First-principles data

H interstitial in low-density amorphous InGaZnO4 (5.53 g/cm³)
functional: HSE06
remark: a learned potential made the glass; not checked against measurements; some of its traps are shallow in r2SCAN, and may ionise in a larger cell
between-site standard deviation of EOH − E_hydride (charge state -1, OH adjacent to two trapped electrons): 0.32 eV

interstitial hydrogen in amorphous indium zinc oxide (In:Zn = 2:1)
functional: r2SCAN
remark: a learned potential made the glass; not checked against measurements; some of its traps are shallow in r2SCAN, and may ionise in a larger cell
between-site standard deviation of EOH − E_hydride (charge state -1, OH adjacent to two trapped electrons): 0.55 eV

H_i in a-In-Ga-Zn-O (In:Ga:Zn = 3:2:1)
functional: HSE06
remark: a learned potential made the glass; not checked against measurements; some of its traps are shallow in r2SCAN, and may ionise in a larger cell
between-site standard deviation of EOH − E_hydride (charge state -1, OH adjacent to two trapped electrons): 0.45 eV

H_i in a-In-Ga-Zn-O (In:Ga:Zn = 2:1:2)
functional: HISS
remark: a learned potential made the glass; not checked against measurements; some of its traps are shallow in r2SCAN, and may ionise in a larger cell
between-site standard deviation of EOH − E_hydride (charge state -1, OH adjacent to two trapped electrons): 0.37 eV

interstitial hydrogen in amorphous gallium zinc oxide (Ga:Zn = 1:5)
functional: HSE06
remark: a learned potential made the glass; not checked against measurements; some of its traps are shallow in r2SCAN, and may ionise in a larger cell
between-site standard deviation of EOH − E_hydride (charge state -1, OH adjacent to two trapped electrons): 0.26 eV

H_i in a-In-Ga-Zn-O (In:Ga:Zn = 4:1:1)
functional: r2SCAN
remark: a learned potential made the glass; not checked against measurements; some of its traps are shallow in r2SCAN, and may ionise in a larger cell
between-site standard deviation of EOH − E_hydride (charge state -1, OH adjacent to two trapped electrons): 0.38 eV

interstitial H in amorphous In-Ga-Zn oxide (In:Ga:Zn = 1:1:4)
functional: HISS
remark: a learned potential made the glass; not checked against measurements; some of its traps are shallow in r2SCAN, and may ionise in a larger cell
between-site standard deviation of EOH − E_hydride (charge state -1, OH adjacent to two trapped electrons): 0.46 eV

H_i in a-In-Ga-Zn-O (In:Ga:Zn = 3:1:1)
functional: r2SCAN
remark: a learned potential made the glass; not checked against measurements; some of its traps are shallow in r2SCAN, and may ionise in a larger cell
between-site standard deviation of EOH − E_hydride (charge state -1, OH adjacent to two trapped electrons): 0.34 eV

H_i in a-In-Ga-Zn-O (In:Ga:Zn = 5:1:3)
functional: DD-PBE0
remark: a learned potential made the glass; not checked against measurements; some of its traps are shallow in r2SCAN, and may ionise in a larger cell
between-site standard deviation of EOH − E_hydride (charge state -1, OH adjacent to two trapped electrons): 0.32 eV

interstitial hydrogen in amorphous indium zinc oxide (In:Zn = 1:1)
functional: HISS
remark: a learned potential made the glass; not checked against measurements; some of its traps are shallow in r2SCAN, and may ionise in a larger cell
between-site standard deviation of EOH − E_hydride (charge state -1, OH adjacent to two trapped electrons): 0.59 eV

interstitial hydrogen in amorphous indium gallium oxide (In:Ga = 1:1)
functional: r2SCAN
remark: a learned potential made the glass; not checked against measurements; some of its traps are shallow in r2SCAN, and may ionise in a larger cell
between-site standard deviation of EOH − E_hydride (charge state -1, OH adjacent to two trapped electrons): 0.35 eV